First-principles data

Formula, Symmetry, System, Functional, Density of states within about 0.4 eV of the Fermi level [states/eV per atom], Spin polarisation near the Fermi level [%], Largest spin moment on one atom [μB]
chromium disulfide, Fd3̄m, ferromagnetic configuration, r²SCAN, 0.525, 69.73, 2.499